## fcc Cu(100) on a NaCl-type NaI(100) substrate
r²SCAN+rVV10 results
remark: this method failed a lab check: work of separation
work of separation (WoS): 0.541 J m-2

## LaSi on top of Si(100)
r2SCAN meta-GGA results
interfacial energy: 0.630 J m-2